DFT results

## MgGaAlSeSTe₂ [P1]
DFT-r2SCAN results
remark: doubtful: two programs disagree under PBEsol
distance from gallium to the closest atom in its first coordination shell: 2.322 Å

## GaAlS₂Se [Cm]
DFT-r2SCAN results
distance from gallium to the closest atom in its first coordination shell: 2.209 Å
maximum first-shell bond length around gallium: 2.426 Å